SnGe3O8 (space group P2), neutral Ge vacancy (site 1 of 3), 24-atom cell
functional: rSCAN
M_tot per cell: 4 μ_B
largest on-site spin moment: 0.641 μ_B

ScAl3O6 (space group #146), Zr_Sc center, 1 in 4
functional: LAK
M_tot per cell: 1 μ_B
largest on-site spin moment: 0.544 μ_B

MgCdZnO3 (space group #156), neutral Va_Cd center, 24-atom cell
functional: PBEsol
M_tot per cell: 2 μ_B
largest on-site spin moment: 0.245 μ_B

BiSb3Te6, neutral Sb_Te center (site 3 of 6) in a sheet, 20-atom cell
functional: LDA
remark: doubtful
M_tot per cell: 0.000 μ_B
largest on-site spin moment: 0.000 μ_B

ordered Al0.75Ga0.25P (space group #8), neutral Va_Al center (site 1 of 3), 32-atom cell
functional: PBEsol
remark: doubtful: the moment doesn't fit the electron count, so bands are partly filled on this k-mesh
M_tot per cell: 1.152 μ_B
largest on-site spin moment: 0.198 μ_B

Hf3S4Se2 (space group #164), neutral Va_Hf center (next to 6 S), 36-atom cell
functional: PBE
remark: doubtful: the moment doesn't fit the electron count, so bands are partly filled on this k-mesh
M_tot per cell: 1.876 μ_B
largest on-site spin moment: 0.364 μ_B

CaHgOS (space group P63mc), F substituting for O, under +1.6% of biaxial strain in the (0001) plane (on the ordered crystal's own axes), 25% F
functional: PBEsol
remark: doubtful
M_tot per cell: 0.189 μ_B
largest on-site spin moment: 0.045 μ_B

argutite (germania), P_O center, 1 in 16
functional: PBEsol
M_tot per cell: 0.968 μ_B
largest on-site spin moment: 0.384 μ_B

ordered In0.5Al1.5O3 (space group #146), Sn_In center, 1 in 4
functional: LDA
remark: doubtful: the moment doesn't fit the electron count, so bands are partly filled on this k-mesh
M_tot per cell: 0.500 μ_B
largest on-site spin moment: 0.162 μ_B

YSc2N3 (space group #12), C_N center (site 2 of 2), 1 in 15
functional: PBEsol
remark: doubtful
M_tot per cell: 0.099 μ_B
largest on-site spin moment: 0.021 μ_B

AgCuIn2Te4 (space group #82), Ti_In center (site 1 of 2), 1 in 8
functional: PBEsol
M_tot per cell: 0.926 μ_B
largest on-site spin moment: 0.705 μ_B

AlSb (aluminum antimonide) (space group #36), neutral Va_Sb center, under +1.2% of biaxial strain in the (11-20) plane, 32-atom cell
functional: PBEsol
M_tot per cell: 0.977 μ_B
largest on-site spin moment: 0.450 μ_B

β-silicon nitride, neutral Va_Si center, 28-atom cell
functional: PBEsol
remark: doubtful: the moment doesn't fit the electron count, so bands are partly filled on this k-mesh
M_tot per cell: 3.696 μ_B
largest on-site spin moment: 0.651 μ_B

HfZrGeTiO8 (space group I-4), Nb substituting for Hf, 1 in 4
functional: r²SCAN
M_tot per cell: 1 μ_B
largest on-site spin moment: 0.542 μ_B

Sc2InN3 (space group #12), Pb_In center, 25% Pb
functional: PBE
remark: doubtful: the moment doesn't fit the electron count, so bands are partly filled on this k-mesh
M_tot per cell: 0.889 μ_B
largest on-site spin moment: 0.445 μ_B

Ga6P5As (space group #8), neutral Va_Ga center (site 3 of 6), 36-atom cell
functional: PBEsol
remark: doubtful: the moment doesn't fit the electron count, so bands are partly filled on this k-mesh
M_tot per cell: 0.509 μ_B
largest on-site spin moment: 0.051 μ_B

Ruddlesden–Popper Ba3Zr2O7, neutral Va_O center (site 2 of 3), 24-atom cell
functional: HSEsol
remark: doubtful
M_tot per cell: 0.500 μ_B
largest on-site spin moment: 0.036 μ_B

GeSi2N4 (space group #6), Al_Ge center (site 1 of 2), 1 in 4
functional: PBE
remark: doubtful: the moment doesn't fit the electron count, so bands are partly filled on this k-mesh
M_tot per cell: 0.688 μ_B
largest on-site spin moment: 0.073 μ_B

dolomite-type Mg0.5Cd0.5CO3 (space group #148), B_C center, 1 in 8
functional: PBE
M_tot per cell: 0.999 μ_B
largest on-site spin moment: 0.193 μ_B

ordered Na0.5Li0.5NbBr6 (space group #7), Te_Br center (site 4 of 12), 1 in 24
functional: LDA
remark: doubtful
M_tot per cell: 0.005 μ_B
largest on-site spin moment: 0.002 μ_B

elpasolite Rb2NaYF6 (space group #225), Zr_Y center, 1 in 4
functional: PBE
remark: doubtful: the moment doesn't fit the electron count, so bands are partly filled on this k-mesh
M_tot per cell: 0.750 μ_B
largest on-site spin moment: 0.512 μ_B

Hg3Bi2S2Cl8 (space group #12), Pb_Bi center, 16.7% Pb
functional: rVV10
M_tot per cell: 0.997 μ_B
largest on-site spin moment: 0.107 μ_B

Ga3Al3P5As (space group #25), Sn_P center (site 1 of 3), 1 in 10
functional: PBE
remark: doubtful
M_tot per cell: 0.313 μ_B
largest on-site spin moment: 0.058 μ_B

TiGeO4 (space group Cmmm), neutral Ge vacancy, 24-atom cell
functional: RPBE
M_tot per cell: 4 μ_B
largest on-site spin moment: 0.830 μ_B